First-principles data

FeCrO5P [C2/c] was studied in r2SCAN+U, where its largest local moment equals 3.50 μ_B, its saturation magnetic polarisation Js equals 0.00 T and its magnetic energy difference ΔE = E_other − EFM (lowest-energy other order) equals -15 meV per magnetic atom.